Task: estimate the r2SCAN+rVV10 result for the reaction O-H* + As(NMe2)3 → O-As(NMe2)2* + HNMe2 (first ligand exchange) on hydroxylated α-Al₂O₃(0001) surface bearing 15.3 bridging OH per nm² (simulation cell of area 1.37 nm²).
Answer: length of the newly formed As–O bond in the product 1.78 angstrom